Computed values

karrooite (magnesium dititanate), (001) biaxial strain, ε∥ = +1.5%, ε⊥ = 0; PET-MAD-S 1.6+D3(BJ) (machine-learned potential); energy relative to the unstrained cell: 6.694 meV/atom; mean in-plane stress, positive in tension: 6.103 GPa
KAlTe2 (space group I4/mcm), +2% biaxial strain in the (001) plane, other dimensions held; BLYP+D3; energy relative to the unstrained cell: 4.224 meV/atom; mean in-plane stress, positive in tension: 0.896 GPa
RuCoPdNi (space group #47), (001) plane strained biaxially by -3%; DFT-PBE (remark: doubtful); energy relative to the unstrained cell: 24.27 meV/atom
ordered HfS0.5Se1.5 (space group #156), (0001) plane strained biaxially by -1.5%; DFT (LDA); energy relative to the unstrained cell: 4.532 meV/atom; mean in-plane stress, positive in tension: -2.046 GPa